{"compound": "B4 ZnO", "system": "Na_Zn-V_O complex, charge 0, spin 1/2, about Cs symmetry, nucleus: Zn with 3 O at 1.93 Å, 3.36 Å from the atom with the most spin", "method": "r2SCAN on HSE06 geometries", "remark": "this charge is never the stable one; the isotropic part lacks core polarization", "isotropic ⁶⁷Zn hyperfine coupling a [MHz]": 63.4, "axial ⁶⁷Zn hyperfine coupling b (A∥ = a + 2b) [MHz]": 5.75}
{"compound": "sapphire (Al2O3)", "system": "N_O-Zn_Al complex, charge -1, spin 1/2, about C1 symmetry, nucleus: Zn with 5 O at 1.94 to 2.19 Å and 1 N at 2.20 Å, part of the defect, 2.2 Å from the atom with the most spin", "method": "r2SCAN on HSE06 geometries", "remark": "the isotropic part lacks core polarization", "isotropic ⁶⁷Zn hyperfine coupling a [MHz]": -1.27, "axial ⁶⁷Zn hyperfine coupling b (A∥ = a + 2b) [MHz]": 6.60}
{"compound": "InGaZnO4", "space_group": "P2/m", "system": "W_In-V_Ga complex, Ga and Zn ordered in rows, charge -1, spin 1/2, on the In site with 6 O at a mean 2.19 Å, about C1 symmetry, nucleus: Zn with 4 O at 1.96 to 2.01 Å, 3.62 Å from the atom with the most spin", "method": "PBEsol on HSE06 geometries", "remark": "sensitive to the k-mesh; the isotropic part lacks core polarization", "isotropic ⁶⁷Zn hyperfine coupling a [MHz]": 3.46, "axial ⁶⁷Zn hyperfine coupling b (A∥ = a + 2b) [MHz]": 0.29}
{"compound": "rutile SnO2", "system": "F_O-Zn_Sn complex, charge 0, spin 1/2, about Cs symmetry, nucleus: Zn with 4 O at 1.97 to 2.08 Å, part of the defect, 2.3 Å from the atom with the most spin", "method": "PBEsol on HSE06 geometries", "remark": "the isotropic part lacks core polarization", "isotropic ⁶⁷Zn hyperfine coupling a [MHz]": -6.63, "axial ⁶⁷Zn hyperfine coupling b (A∥ = a + 2b) [MHz]": 0.11}